r²SCAN ΔSCF run on amorphous InGaZnO4 of low density (5.24 g/cm³), O atom (neighbours Zn at 2.01 Å (which has 4 O), In at 2.09 Å (5 O), In at 2.14 Å (6 O), Zn at 2.16 Å (3 O); 2.92 Å from the defect) at an O vacancy with one H 2.8 Å away (charge -1; as H on metal; the missing O was bonded to 2 Ga and 2 Zn; the metals nearest to the vacant site are Ga at 1.5 Å, Ga at 1.6 Å, Zn at 2.5 Å, Zn at 2.8 Å and Ga at 3.6 Å) (remark: not checked against measurements; a learned potential made the glass; metals trap two of the electrons, and in HSE06 such forms are almost never as stable as charge +1; without the cell's charged background, about 0.2 eV higher per unit of positive charge) finished: O 1s XPS binding energy shift vs. the mean over O atoms in the defect-free film = -0.51 eV
r²SCAN ΔSCF run on amorphous indium-gallium oxide (3:1 In:Ga), O atom (of a hydroxyl; neighbours In at 2.21 Å (which has 5 O), In at 2.22 Å (4 O); H at 0.987 Å; 0.99 Å from the defect) at interstitial H (charge -1; as a hydroxyl; nearest metals In at 2.5 Å, In at 2.6 Å, In at 2.8 Å, In at 3.0 Å and In at 3.3 Å) (remark: a learned potential made the glass; it may ionize in a larger cell; metals trap two of the electrons, and in HSE06 such forms are almost never as stable as charge +1; without the cell's charged background, about 0.2 eV higher per unit of positive charge) finished: O 1s XPS binding energy shift vs. the mean over O atoms in the defect-free film = 1.28 eV
HSE06 ΔSCF run on o-Hf0.5Zr0.5O2(100)/a-SiO2 heterostructure, O atom (bonded to 2 Hf at 2.06 to 2.59 Å and 2 Zr at 2.07 to 2.15 Å; 2.8 Å from the defect's centre; 2.9 Å into the orthorhombic Hf0.5Zr0.5O2 from the interface) at an O vacancy (charge +1; spin moment 1 μB; 4.5 Å into the orthorhombic Hf0.5Zr0.5O2 from the interface) in a stack (remark: atoms' shifts narrowly missed their lab check; one small model of the interface; the alloy is an ordered stand-in; the mean of any spin-split line) finished: defect-induced shift in the O 1s binding energy of the same atom = 0.23 eV
r²SCAN ΔSCF run on amorphous gallium-zinc oxide (1:1 Ga:Zn), O atom (neighbours Ga at 1.87 Å (which has 4 O), Ga at 1.87 Å (4 O), Zn at 2.04 Å (4 O), Zn at 2.41 Å (4 O); 3.22 Å from the defect) at an O vacancy holding one H (charge -1; as H on metal; the missing O was bonded to 1 Ga and 2 Zn; nearest metals Zn at 1.5 Å, Zn at 2.1 Å, Ga at 2.7 Å, Ga at 2.9 Å and Ga at 3.4 Å) (remark: not checked against measurements; a learned potential made the glass; metals trap two of the electrons; without the cell's charged background, about 0.2 eV higher per unit of positive charge) finished: O 1s XPS binding energy shift vs. the mean over O atoms in the defect-free film = 0.26 eV
HSE06 ΔSCF run on a-Al2O3-coated a-InGaZnO4, O atom (bonded to 4 Al at 1.75 to 2.23 Å; 2.5 Å from the defect's centre; 3.3 Å into the amorphous Al2O3 from the interface) at interstitial O (charge -2; 1.8 Å into the amorphous Al2O3 from the interface) in a stack (remark: atoms' shifts narrowly missed their lab check; one small model of the interface; includes a wider rearrangement of the stack; atoms move off their sites) finished: O 1s core-electron binding energy shift (ΔCEBE), zeroed at the interior average of the amorphous Al2O3 film without the defect = -0.54 eV
r²SCAN ΔSCF on HSE06 geometries run on amorphous HfO2 on amorphous SiO2, O atom (bonded to 2 Si at 1.65 to 1.72 Å and 1 Hf at 2.40 Å; 3.5 Å from the defect's centre; 1.5 Å into the amorphous SiO2 from the interface) at interstitial H (charge +1; 0.9 Å into the amorphous SiO2 from the interface) in a stack (remark: atoms' shifts narrowly missed their lab check; one small model of the interface; includes this model's interface dipole) finished: O 1s core-electron binding energy shift (ΔCEBE), zeroed at the interior average of the amorphous HfO2 film without the defect = 2.82 eV
HSE06 ΔSCF run on amorphous SiO2 on amorphous InGaZnO4, O atom (bonded to 1 Si at 1.59 Å and 1 Zn at 1.88 Å with an angle of 134°; 1.7 Å from the defect's centre; 0.7 Å into the amorphous InGaZnO4 from the interface) at interstitial H (charge +1; 2.5 Å into the amorphous InGaZnO4 from the interface) in a stack (remark: atoms' shifts narrowly missed their lab check; one small model of the interface) finished: defect-induced shift in the O 1s binding energy of the same atom = 0.53 eV
HSE06 ΔSCF run on HfO2/SiO2 on Si(110), O atom (bonded to 3 Hf at 2.01 to 2.21 Å; 2.9 Å from the defect's centre; 2.9 Å into the amorphous HfO2 from the SiO2/HfO2 interface nearest the channel's upper face) at an O vacancy (charge 0; 3.5 Å into the amorphous HfO2 from the SiO2/HfO2 interface nearest the channel's upper face) in a stack (remark: atoms' shifts narrowly missed their lab check; one small model of the interface; not converged with the cell's size) finished: defect-induced shift in the O 1s binding energy of the same atom = -0.16 eV
HSE06 ΔSCF run on orthorhombic HfO2(100) on amorphous Al2O3, O atom (bonded to 2 Al at 1.83 to 1.98 Å and 2 Hf at 2.12 to 2.25 Å; at the interface) in a stack (remark: atoms' shifts narrowly missed their lab check; one small model of the interface) finished: core-level O 1s binding-energy shift (relative to the mean line inside the atom's own layer) = 0.89 eV
HSE06 ΔSCF on r²SCAN geometries run on amorphous gallium-zinc oxide (5:1 Ga:Zn), O atom (of those within 4 Å) whose 1s level changes most at an O vacancy holding two H (charge 0) (remark: not checked against measurements; a learned potential made the glass; some sites include a lasting rearrangement of the glass) finished: mean O 1s core-level binding-energy shift over 8 sites (relative to the O mean in the defect-free film) = 0.10 eV, minimum ΔEB(O 1s) over 8 sites, referenced to the mean for O in the defect-free film = -0.64 eV, XPS binding-energy shift of O 1s from the oxygen average in the defect-free film (highest value among 8 sites) = 1.08 eV, 1-sigma scatter of the oxygen 1s core-electron binding energy shift (ΔCEBE) across 8 sites = 0.58 eV
r²SCAN ΔSCF run on amorphous gallium-zinc oxide (1:5 Ga:Zn), O atom (of those within 4 Å) whose 1s level changes most at an O vacancy (charge +2) (remark: not checked against measurements; a learned potential made the glass; without the cell's charged background, about 0.2 eV higher per unit of positive charge; some sites include a lasting rearrangement of the glass) finished: mean O 1s core-level binding-energy shift over 29 sites (relative to the O mean in the defect-free film) = 0.40 eV, minimum ΔEB(O 1s) over 29 sites, referenced to the mean for O in the defect-free film = -0.85 eV, XPS binding-energy shift of O 1s from the oxygen average in the defect-free film (highest value among 29 sites) = 1.28 eV, O 1s core-level shift (CLS) from the mean O 1s binding energy of the defect-free film, averaged over the 5 sites with 1 Ga and 2 Zn nearest neighbours = 0.50 eV, O 1s core-level shift (CLS) from the mean O 1s binding energy of the defect-free film, averaged over the 12 sites with 1 Ga and 3 Zn nearest neighbours = 0.49 eV, O 1s ⟨ΔEb⟩ over the 3 sites with bonds to 3 Zn (zero at the mean O binding energy of the film without defects) = -0.56 eV
r²SCAN ΔSCF on r²SCAN+rVV10 geometries run on hydroxylated bixbyite Y2O3(111), with 3.1 bridging OH per nm², O atom (in CH3O3S; bonded to S, and to Y of the surface; one of 3 alike) of the adsorbed product of the step OH* + MeSO3H → O3SMe* + H2O, coverage 0.52 per nm² (remark: not checked against measurements; the product may have lower forms) finished: O 1s core-electron binding energy (CEBE) shift referenced to O attached to S in an isolated CH3SO3H molecule = -1.68 eV, initial-state part of the O 1s shift (relative to O bonded to S in gaseous MeSO3H) = -0.29 eV, final-state (screening) part of the O 1s shift (relative to O bonded to S in gaseous MeSO3H) = -1.39 eV